DFT results

Calculations on La3CuO6 (P2/m) with r2SCAN+U yield a shear modulus of 53 GPa and a Young's modulus of 141 GPa.
Calculations on LuCuO2 (R-3m) with r2SCAN+U yield a shear modulus of 39 GPa and a Young's modulus of 108 GPa.
Calculations on NiSc4N4H (Immm) with r2SCAN yield a shear modulus of 143 GPa and a Young's modulus of 347 GPa.
Calculations on Mo3C2H (Immm) with r2SCAN yield a shear modulus of 176 GPa and a Young's modulus of 440 GPa.
In experiments on Y2O3 (Ia-3), the shear modulus is 65 GPa and the Young's modulus is 173 GPa (polycrystal, 293 K). With r2SCAN, we obtain for Gd2S3-type Y2O3 a shear modulus of 74 GPa and a Young's modulus of 193 GPa.
With r2SCAN, we obtain for ZnBPO (R3m) a shear modulus of 91 GPa and a Young's modulus of 225 GPa.
With r2SCAN, we obtain for TlSc2InTe3Se (R3m) a shear modulus of 24 GPa and a Young's modulus of 59 GPa.
Calculations on ZrCoGe (P-62m) with r2SCAN yield a shear modulus of 88 GPa and a Young's modulus of 221 GPa.
Calculations on Fe2Ga2As2O9 (Pbam) with r2SCAN+U yield a shear modulus of 47 GPa and a Young's modulus of 120 GPa.
With r2SCAN+U, we obtain for YCuO3 (Pnma) a shear modulus of 86 GPa and a Young's modulus of 223 GPa.
With r2SCAN, we obtain for antiperovskite Sr3GeO (Pnma) a shear modulus of 36 GPa and a Young's modulus of 86 GPa.
With r2SCAN+rVV10, we obtain for Ge2SbTe2 (R3m) a shear modulus of 26 GPa and a Young's modulus of 63 GPa.
Calculations on Pr23Ir7Tl4 (P63mc) with r2SCAN yield a shear modulus of 21 GPa and a Young's modulus of 56 GPa.
With r2SCAN, we obtain for BaBe2S3 (Cmcm) a shear modulus of 24 GPa and a Young's modulus of 62 GPa.
With r2SCAN, we obtain for MoAl2As2S2 (R3m) a shear modulus of 21 GPa and a Young's modulus of 51 GPa.
Calculations on Sc2Rh4O9 (P-3c1) with r2SCAN yield a shear modulus of 83 GPa and a Young's modulus of 222 GPa.